DFT results

Calculations on orthorhombic TiNb₅Mo₆ in Immm with OFR2 yield an average DOS within approximately ±0.4 eV of the Fermi level of 0.900 states/eV per atom.